First-principles data

Within r2SCAN meta-GGA, a-LaAlOxNy (La:Al = 54:46, O:N = 72:28) (remark: a learned potential made the glass) is found to have an εs of 20.201.
Within r2SCAN meta-GGA, a-Ge6Se94 (remark: a learned potential made the glass) is found to have an εs of 7.756.